At the r2SCAN0 level, wurtzite copper(I) chloride (space group P6_3mc, hexagonal) shows a computed band gap of 3.3 eV. In the lab, CuCl (F-43m) shows a band gap of 3.4 eV (0 K).

At the PBE+U level, a free-standing 2D crystal of FeGaO2Cl2 shows a computed band gap of 2.5 eV.